Simulation summary

## Tl2CuAsO4 (P21)
r2SCAN+U results
net magnetic moment: 0.00 μB/atom

## CoO2 (C2/m)
r2SCAN+U results
calculated band gap: 1.15 eV